Compound, Symmetry, Case, Theory, Remark, Result
clean (111) surface of copper, -, "C atom (in C3H7Cl2Si; bonded to 2 H, C and Si) of reacted Si(nPr)Cl3 (split into C3H7Cl2Si (on Cu) and Cl (on Cu)), adsorption density 1.14 nm⁻²", r²SCAN+rVV10, other products may be lower, C-H bond distance 1.10 Å; bond distance R(C–C) 1.52 Å; C-Si bond distance 1.88 Å; z coordinate relative to the highest non-hydrogen atom of the slab without adsorbate 3.3 Å
clean (2×2)-reconstructed GaAs(111)B surface, -, "neutral P atom on As's site, surface supercell of 1.66 nm²", r²SCAN+rVV10, -, mean length of the P atom's bonds to the host (in an adatom's place) 2.36 Å; mean length of the P atom's bonds to the host (in the top atomic layer (a site that bears an adatom)) 2.40 Å; mean length of the P atom's bonds to the host (in the top atomic layer (a threefold site)) 2.33 Å; mean P–host bond distance with P in the 3rd atomic layer 2.35 Å; mean length of the P atom's bonds to the host (in the fifth atomic layer) 2.38 Å
WCl6 adsorbed on amorphous HfO2 with 6.7 OH per nm², -, "coverage 0.84 per nm², intact", r²SCAN+rVV10, "one small patch, and a learned potential made the glass; at best metastable, as a reacted form is lower in r2SCAN+rVV10; a bond of the surface opens", surface preparation energy (distortion to the adsorption geometry) 4.50 eV; molecular deformation energy on adsorption 3.88 eV; interaction energy of the strained adsorbate and surface in the distortion/interaction analysis -9.74 eV; nonlocal correlation contribution to the adsorption energy (dispersion) -0.60 eV
"2-atom Ru cluster on TiN(111), with a full layer of O in the places of the next N, and H on one O in three", -, minimum-energy surface-parallel geometry, r²SCAN+rVV10, an idealized termination, shortest Ru-Ru bond length in the cluster 2.17 Å; nearest-neighbour distance to surface O 2.04 Å; net Bader charge of the cluster 0.49 e; Σm_Hirshfeld over the cluster atoms (spin only) 4.9 Bohr magnetons; cluster–substrate binding energy excluding the relaxation of the detached cluster (positive = bound) 2.16 eV
wurtzite-type GaN with yttrium substituted on 33.3% of the cation sites, -, "(0001) film, 0% epitaxial strain, one Ga32Y16N48 SQS supercell", r²SCAN+rVV10, not checked against measurements, thickness coupling coefficient kt² 11.0 %
a 4-atom Ru cluster on bare RuAl(110), -, unreacted with the surface, RPBE, the same calculation in r2SCAN+rVV10 missed its lab check, energy of the heaped or upright form less the flat-lying form 1.58 eV
gaseous H2SO4⁺, -, "doublet, cation of: sulfuric acid", ωB97X-D3(BJ), -, zero-point energy 1.004 eV; lowest harmonic wavenumber ν̃_min 187 1/cm; highest vibrational frequency in the harmonic approximation 3672 1/cm
decomposition of adsorbed COH to adsorbed OH and adsorbed atomic carbon on Si-terminated TaSi2(10-12), -, -, optB88-vdW//rev-vdW-DF2, the same calculation in rev-vdW-DF2 missed its lab check, reaction barrier measured from the adsorbed reactant 0.59 eV
orthorhombic ZrNiH, "Cmcm, No. 63", "after r2SCAN structural relaxation, unit cell with a < c < b", PBEsol + Boltzmann transport with a constant mean free path, not checked against measurements, "orbital MR (B ⊥ I, Bλ = 100 T nm, three-axis average) 1.3 %; orbital MR (B ⊥ I, Bλ = 1000 T nm, three-axis average) 31 %; longitudinal orbital magnetoresistance Δρ/ρ at Bℓ = 100 T nm, averaged over three axes 0.94 %; longitudinal orbital magnetoresistance Δρ/ρ at Bℓ = 1000 T nm, averaged over three axes 17 %"
one additional H atom incorporated in an amorphous Cu50Zr50 matrix, -, "mean of the supercells, without zero-point correction", RPBE on rescaled r²SCAN geometries, the same calculation in r2SCAN missed its lab check on diffusion barriers; a learned potential made the glass, absorption energy per atom at the most stable site relative to H2 gas -0.70 eV
β-silicon nitride, -, "vacant Si lattice site, charge state -4", PBEsol (partly with r²SCAN force constants) + T-matrix, not checked against measurements; the defect's scattering is probably a little low; a weak resonance can come from the cell's size; this method makes the pure crystal's conductivity far too high; a lower structure may have been missed; this charge state may not be the stable one, phonon frequency at the scattering resonance 4.7 THz
P42/nmc tetragonal Hf0.5Zr0.5O2 containing 9.38% aluminum and 9.38% phosphorus on the metal sites, -, "unstressed, disorder represented by a single Hf13Zr13Al3P3O64 quasirandom cell", LDA, "not checked against measurements; the tetragonal cell is distorted, and is tetragonal only on average", shortest pseudocubic lattice parameter 4.925 Å; intermediate pseudo-cubic cell parameter 5.046 Å; longest pseudocubic lattice parameter 5.109 Å